bixbyite indium sesquioxide (space group Ia-3), Ga-Zn pair (Ga_{In}–Zn_{In}), charge state 0, total spin 1/2, In sites with CN = 6 (avg. In–O 2.18 Å) and CN = 6 (avg. 2.19 Å), point group ≈ C1 by HSE06 hybrid DFT (remark: a lower, rearranged state exists) => net spin on all the Ga atoms -0.01 electrons, net spin on all the In atoms -0.02 electrons, net spin on all the O atoms 1.02 electrons, net spin on all the Zn atoms 0.00 electrons
wurtzite gallium mononitride (space group P6_3mc), Mo interstitial defect, +1 charge state, S = 1/2, near-C3v symmetry by DD-PBE0 on HSE06 geometries => net spin on all the Ga atoms 0.05 electrons, net spin on all the Mo atoms 0.77 electrons, net spin on all the N atoms 0.18 electrons
zinc blende gallium monophosphide, Ru dopant on a Ga site, charge state -1, S = 1, approximately C_3v symmetry by DD-PBE0 on HSE06 geometries (remark: the ground state is unsure) => net spin on all the Ga atoms 0.33 electrons, net spin on all the P atoms 0.65 electrons, net spin on all the Ru atoms 1.02 electrons
monoclinic gallia, Li-vacancy pair (Li_{Ga}–V_{O}), spin-1/2 center with net charge +1 and roughly C1 symmetry, on the gallium site surrounded by 4 O at 1.84 Å on average and the oxygen site surrounded by 3 Ga at 1.91 Å on average by PBEsol on HSE06 geometries => net spin on all the Ga atoms -0.02 electrons, net spin on all the Li atoms 0.00 electrons, net spin on all the O atoms 1.02 electrons
diamond cubic Si (space group Fd-3m), Ga on Si's site next to S on Si's site, charge 0, spin 1/2, about C3v symmetry by PBEsol on HSE06 geometries (remark: probably depends on the cell's size) => net spin on all the Ga atoms 0.02 electrons, net spin on all the S atoms 0.04 electrons, net spin on all the Si atoms 0.93 electrons
InGaZnO4 (space group P2/m), W on In's site next to Zn on Ga's site, Ga and Zn ordered in rows, charge 0, spin 1, on the In site with 6 O at a mean 2.19 Å, about Cs symmetry by PBEsol on HSE06 geometries (remark: sensitive to the k-mesh) => net spin on all the Ga atoms 0.02 electrons, net spin on all the In atoms 0.14 electrons, net spin on all the O atoms 0.52 electrons, net spin on all the W atoms 1.30 electrons, net spin on all the Zn atoms 0.02 electrons
low quartz (silicon(IV) oxide), Ga-Mg pair (Ga_{Si}–Mg_{Si}), 0 charge state, S = 1/2, symmetry close to C1 by PBEsol on HSE06 geometries => net spin on all the Ga atoms 0.00 electrons, net spin on all the Mg atoms 0.00 electrons, net spin on all the O atoms 1.00 electrons, net spin on all the Si atoms 0.01 electrons